First-principles data

| Crystal | Symmetry | System | Method | Remark | Result |
|---|---|---|---|---|---|
| monoclinic HfO2 | P21/c | Rh on Hf's site, charge -3, atom: Hf with 7 O at 2.06 to 2.31 Å and 1 Rh at 2.70 Å, 2.7 Å from the defect | HSE06 ΔSCF on r²SCAN geometries | such values missed their lab check, which had only other elements; the frozen core may make Hf's shifts 10 to 20% too large | Hf 4f core-level shift (CLS) referenced to the ideal bulk crystal -1.00 eV |
| HfZrO4 (HZO) | Pc, monoclinic | pair made of F substituting for O and Si substituting for Hf, polar orthorhombic phase, Hf and Zr in alternate (001) planes, charge +1, on the O site with 2 Hf at 2.04 to 2.13 Å and 1 Zr at 2.17 Å, atom: Hf with 1 F at 2.07 Å and 6 O at 2.10 to 2.22 Å, 2.1 Å from the defect | PBEsol ΔSCF on r²SCAN geometries | such values missed their lab check, which had only other elements; the frozen core may make Hf's shifts 10 to 20% too large | Hf 4f core-level shift (CLS) referenced to the ideal bulk crystal 0.36 eV |
| m-HfO2(001) on a-SiO2 | - | Hf atom (bonded to 2 H at 1.92 to 2.00 Å and 6 O at 2.09 to 2.57 Å; bonded to the added H; 1.3 Å into the monoclinic HfO2 from the interface) at an O vacancy with added 2 H (charge -2; 1.2 Å into the monoclinic HfO2 from the interface) in a stack | r²SCAN ΔSCF on HSE06 geometries | atoms' shifts narrowly missed their lab check; one small model of the interface; the frozen core made Hf's shifts 21% too large in test molecules | Hf 4f binding energy shift with respect to the same atom without the defect -2.50 eV |